DFT results

compound & symmetry & functional & result \\
\hline
CaPd6Sb & P4/mmm & DFT-r2SCAN & mean Bader effective charge Q$_{B}$ of Ca 1.33 e; mean Bader effective charge Q$_{B}$ of Pd -0.34 e; mean Bader effective charge Q$_{B}$ of Sb 0.73 e \\
Ta$_{2}$V$_{3}$Si$_{4}$ & P2$_{1}$/c & DFT-r2SCAN & mean Bader effective charge Q$_{B}$ of Ta 1.05 e; mean Bader effective charge Q$_{B}$ of V 0.84 e; mean Bader effective charge Q$_{B}$ of Si -1.15 e \\
Sc$_{2}$Pd$_{2}$Sn & R$\bar{3}$m & DFT-r2SCAN & mean Bader effective charge Q$_{B}$ of Sc 1.49 e; mean Bader effective charge Q$_{B}$ of Pd -1.22 e; mean Bader effective charge Q$_{B}$ of Sn -0.53 e \\
CH$_{4}$BaN$_{6}$O$_{4}$ & P$\bar{1}$ & r²SCAN+rVV10 & mean Bader effective charge Q$_{B}$ of Ba 1.70 e; mean Bader effective charge Q$_{B}$ of C 1.49 e; mean Bader effective charge Q$_{B}$ of O -0.94 e; mean Bader effective charge Q$_{B}$ of N -0.32 e; mean Bader effective charge Q$_{B}$ of H 0.62 e \\
NaScPuBr$_{6}$ & P$\bar{3}$1c & r²SCAN+U & mean Bader effective charge Q$_{B}$ of Na 0.89 e; mean Bader effective charge Q$_{B}$ of Sc 1.82 e; mean Bader effective charge Q$_{B}$ of Pu 1.69 e; mean Bader effective charge Q$_{B}$ of Br -0.73 e \\
Ca$_{3}$CeV$_{4}$O$_{12}$ & Pm & r²SCAN+U & mean Bader effective charge Q$_{B}$ of Ca 1.61 e; mean Bader effective charge Q$_{B}$ of Ce 2.19 e; mean Bader effective charge Q$_{B}$ of V 2.14 e; mean Bader effective charge Q$_{B}$ of O -1.30 e \\
Ca$_{8}$CuIn$_{2}$ & C2/m & DFT-r2SCAN & mean Bader effective charge Q$_{B}$ of Ca 1.17 e; mean Bader effective charge Q$_{B}$ of Cu -3.25 e; mean Bader effective charge Q$_{B}$ of In -3.08 e \\
Y$_{2}$Fe$_{2}$RhIr$_{2}$B$_{4}$ & Fmmm & DFT-r2SCAN & mean Bader effective charge Q$_{B}$ of Y 1.78 e; mean Bader effective charge Q$_{B}$ of Fe -0.09 e; mean Bader effective charge Q$_{B}$ of Rh -0.56 e; mean Bader effective charge Q$_{B}$ of Ir -0.66 e; mean Bader effective charge Q$_{B}$ of B -0.38 e \\
NiRhCu$_{2}$ & P4mm & DFT-r2SCAN & mean Bader effective charge Q$_{B}$ of Ni 0.09 e; mean Bader effective charge Q$_{B}$ of Rh -0.19 e; mean Bader effective charge Q$_{B}$ of Cu 0.05 e \\
FeRhAu & Cmcm & DFT-r2SCAN & mean Bader effective charge Q$_{B}$ of Fe 0.76 e; mean Bader effective charge Q$_{B}$ of Rh -0.29 e; mean Bader effective charge Q$_{B}$ of Au -0.47 e \\
NbNi4In & Cmcm & DFT-r2SCAN & mean Bader effective charge Q$_{B}$ of Nb 1.27 e; mean Bader effective charge Q$_{B}$ of Ni -0.43 e; mean Bader effective charge Q$_{B}$ of In 0.45 e \\
CdBrCl & R3m & r²SCAN+rVV10 & mean Bader effective charge Q$_{B}$ of Cd 1.15 e; mean Bader effective charge Q$_{B}$ of Br -0.53 e; mean Bader effective charge Q$_{B}$ of Cl -0.62 e \\
NaMgNpCl6 & P-31c & r²SCAN+U & mean Bader effective charge Q$_{B}$ of Na 0.90 e; mean Bader effective charge Q$_{B}$ of Mg 1.74 e; mean Bader effective charge Q$_{B}$ of Np 2.13 e; mean Bader effective charge Q$_{B}$ of Cl -0.80 e \\
MoFeP & P2$_{1}$/m & DFT-r2SCAN & mean Bader effective charge Q$_{B}$ of Mo 0.82 e; mean Bader effective charge Q$_{B}$ of Fe 0.14 e; mean Bader effective charge Q$_{B}$ of P -0.96 e \\
γ-indium(III) selenide & - & r²SCAN+rVV10 & mean Bader effective charge Q$_{B}$ of In 1.15 e; mean Bader effective charge Q$_{B}$ of Se -0.77 e \\
alpha-bismuth oxide & P2$_{1}$/c & DFT-r2SCAN & mean Bader effective charge Q$_{B}$ of Bi 1.87 e; mean Bader effective charge Q$_{B}$ of O -1.25 e \\
MnRuIr$_{6}$ & P$\bar{6}$m2 & DFT-r2SCAN & mean Bader effective charge Q$_{B}$ of Mn 1.01 e; mean Bader effective charge Q$_{B}$ of Ru 0.37 e; mean Bader effective charge Q$_{B}$ of Ir -0.23 e \\
K$_{2}$MgThTe$_{4}$ & P2/m & r²SCAN+rVV10 & mean Bader effective charge Q$_{B}$ of K 0.79 e; mean Bader effective charge Q$_{B}$ of Mg 1.65 e; mean Bader effective charge Q$_{B}$ of Th 2.08 e; mean Bader effective charge Q$_{B}$ of Te -1.33 e \\
Sr$_{2}$Mg$_{3}$Zn$_{6}$ & Cmmm & DFT-r2SCAN & mean Bader effective charge Q$_{B}$ of Sr 1.41 e; mean Bader effective charge Q$_{B}$ of Mg 1.22 e; mean Bader effective charge Q$_{B}$ of Zn -1.08 e \\
Ti$_{2}$Al$_{4}$C$_{5}$ & R$\bar{3}$m & DFT-r2SCAN & mean Bader effective charge Q$_{B}$ of Ti 1.82 e; mean Bader effective charge Q$_{B}$ of Al 2.38 e; mean Bader effective charge Q$_{B}$ of C -2.63 e \\
BaIn$_{2}$Ga & Amm2 & DFT-r2SCAN & mean Bader effective charge Q$_{B}$ of Ba 1.16 e; mean Bader effective charge Q$_{B}$ of In -0.35 e; mean Bader effective charge Q$_{B}$ of Ga -0.45 e \\
Y$_{2}$MgIr$_{3}$Si$_{4}$ & P$\bar{4}$m2 & DFT-r2SCAN & mean Bader effective charge Q$_{B}$ of Y 1.78 e; mean Bader effective charge Q$_{B}$ of Mg 1.59 e; mean Bader effective charge Q$_{B}$ of Ir -2.36 e; mean Bader effective charge Q$_{B}$ of Si 0.48 e \\
C$_{8}$H$_{10}$BaN$_{4}$O$_{8}$ & P$\bar{1}$ & r²SCAN+rVV10 & mean Bader effective charge Q$_{B}$ of Ba 1.73 e; mean Bader effective charge Q$_{B}$ of C 1.14 e; mean Bader effective charge Q$_{B}$ of O -1.28 e; mean Bader effective charge Q$_{B}$ of N -1.36 e; mean Bader effective charge Q$_{B}$ of H 0.48 e \\
GaSb$_{2}$O$_{6}$ & P4$_{2}$/mnm & DFT-r2SCAN & mean Bader effective charge Q$_{B}$ of Ga 2.01 e; mean Bader effective charge Q$_{B}$ of Sb 2.80 e; mean Bader effective charge Q$_{B}$ of O -1.27 e \\
Ba(VO)2(AsO4)2 & Cc & r²SCAN+U & mean Bader effective charge Q$_{B}$ of Ba 1.70 e; mean Bader effective charge Q$_{B}$ of V 2.16 e; mean Bader effective charge Q$_{B}$ of As 2.84 e; mean Bader effective charge Q$_{B}$ of O -1.17 e \\
Ni$_{4}$GaGe$_{3}$ & Pmc2$_{1}$ & DFT-r2SCAN & mean Bader effective charge Q$_{B}$ of Ni -0.21 e; mean Bader effective charge Q$_{B}$ of Ga 0.42 e; mean Bader effective charge Q$_{B}$ of Ge 0.14 e \\
Y$_{3}$Ni$_{2}$RhIn$_{3}$ & P$\bar{6}$2m & DFT-r2SCAN & mean Bader effective charge Q$_{B}$ of Y 1.61 e; mean Bader effective charge Q$_{B}$ of Ni -1.30 e; mean Bader effective charge Q$_{B}$ of Rh -1.29 e; mean Bader effective charge Q$_{B}$ of In -0.31 e \\
Ni₂SmSi₂ & I4/mmm & DFT-r2SCAN & mean Bader effective charge Q$_{B}$ of Sm 1.58 e; mean Bader effective charge Q$_{B}$ of Ni -0.57 e; mean Bader effective charge Q$_{B}$ of Si -0.22 e \\
Pd$_{5}$BiSe$_{2}$ & I4/mmm & r²SCAN+rVV10 & mean Bader effective charge Q$_{B}$ of Pd -0.08 e; mean Bader effective charge Q$_{B}$ of Bi 0.70 e; mean Bader effective charge Q$_{B}$ of Se -0.15 e \\
Pb3(XeF2)11(PF6)6 & C2/m & r²SCAN+rVV10 & mean Bader effective charge Q$_{B}$ of Pb 1.74 e; mean Bader effective charge Q$_{B}$ of P 3.99 e; mean Bader effective charge Q$_{B}$ of Xe 1.28 e; mean Bader effective charge Q$_{B}$ of F -0.75 e \\
La$_{2}$Al$_{3}$Ge & Pmm2 & DFT-r2SCAN & mean Bader effective charge Q$_{B}$ of La 1.37 e; mean Bader effective charge Q$_{B}$ of Al -0.17 e; mean Bader effective charge Q$_{B}$ of Ge -2.22 e \\
La$_{5}$In$_{2}$ & C2/c & DFT-r2SCAN & mean Bader effective charge Q$_{B}$ of La 0.64 e; mean Bader effective charge Q$_{B}$ of In -1.60 e \\